DFT results

## V_O with 2 added F near the a-SiO₂/a-InGaZnO₄ interface, depth in a-SiO₂ = 1.6 Å, relative to interface 1
r2SCAN results
remark: one site in one model; shallow levels aren't counted
lowest-formation-energy charge state across the whole amorphous InGaZnO₄ band gap: 0.00 e